formula & system & theory & remark & nuclear quadrupole coupling constant C_Q of ⁶⁷Zn [MHz] & electric field gradient asymmetry parameter \\
\hline
a-InGaZnO$_{4}$ (low density, 4.75 g/cc) & Zn atom (neighbours O at 1.81, 1.91 and 1.94 Å; nearest metal Zn at 2.97 Å; 2.58 Å from the defect) at interstitial H (charge +1; as a hydroxyl; nearest metals Ga at 2.5 Å, Ga at 2.5 Å, Zn at 2.6 Å, In at 2.9 Å and In at 3.2 Å) & LAK on r²SCAN geometries & such values missed their lab check; a learned potential made the glass; the structure isn't a minimum in HSE06 & 48.3 & 0.74 \\